DFT results

Q: What does G0W0@r2SCAN + r2SCAN relaxation energies give for a palladium dopant on a hafnium site in monoclinic hafnia (remark: less sure for a partly filled d or f shell; a charge may not be stable; the host's gap may be too narrow; not converged with the cell's size; not checked against measurements)?
A: The transition level ε(0/-1) measured from the VBM is 2.44 eV and the transition level ε(-1/-2) measured from the VBM is 2.60 eV.

Task: estimate the r2SCAN-D4/SMD//B3LYP-D4 result for the oxidation of Si(SiH3)F2-SiH3 (a cluster analogue of silicon) at its Si-Si linkage by H2O2 plus HF in aqueous media (+3 explicit H2O, [preassociated etchant] = 1 M, stepwise oxidation) (remark: this method missed its lab check; in ωB97M-V/SMD it lies below a neighboring minimum, so is no barrier from that side).
Answer: relative Gibbs energy of TS1 (Si-O bond forming and H transfer, 25 °C, separated reactants taken as zero) 27.4 kJ mol⁻¹